First-principles data

SevenNet-0 (machine-learned potential) predicts that the (100) CaScTiPt2 surface [I-4m2] (6.6 Å film) has an E_surf of 0.92 J m-2.
SevenNet-l3i5 (machine-learned potential) predicts that neutral V_F in CaH2F4 [Fddd] (28-atom cell, from the pure elements) has a ΔEf of 6.23 eV.
PBEsol predicts that the (100) YVGe surface [P4/nmm] (3.9 Å film) has an E_surf of 1.78 J m-2.
PBEsol predicts that ordered Ta0.2Nb0.8Ru [P4/m] (remark: without LO-TO splitting) has a top zone-centre optical mode of 237 cm⁻¹.
HSE06 gives the (100) surface of Pt4Ni3Sn [I4/mmm] (7.8 Å film) (remark: doubtful: the cells may be in different spin or electronic states, so their differences needn't come from the stated change) a density of states N(E) averaged over approximately EF ± 0.2 eV of 0.322 states/eV per atom, a spin polarization near the Fermi level of -3.89 % and a largest on-site spin moment of 1.353 Bohr magnetons.
LDA predicts that a sheet of Ga2SeS [P2/m] (2 layers) has a calculated Eg^dir of 1.553 eV.
DD-RSH-CAM gives AgBC4N4 [P-43m] a calculated maximum gap around the Fermi energy of 9.162 eV and a calculated energy gap between occupied and unoccupied states of 9.162 eV.
r2SCAN+rVV10 predicts that P_Se (4-fold site) in PbCd3Se2Te2 [Cm] (1 in 8) has a substitution energy of 1.77 eV.